Simulation summary

Compound, Symmetry, Functional, Result
Mo-Ta-W compound MoTaW2, P4/mmm, GGA-PBEsol, "direction-averaged resistivity scaling figure of merit (ρ_0λ) 9.906 10⁻¹⁶ Ω m²; bulk resistivity × MFP, basal plane 10.02 10⁻¹⁶ Ω m²; ρ × λ parallel to the c axis 9.691 10⁻¹⁶ Ω m²; Voigt-Reuss-Hill Poisson ratio ν_VRH 0.306; polycrystalline longitudinal sound velocity 5.221 km s⁻¹; aggregate shear-wave velocity V_S 2.761 km s⁻¹"
ordered Hf0.5Zr0.5GeO4, C222, GGA-PBEsol, volume per atom 12 A^3/atom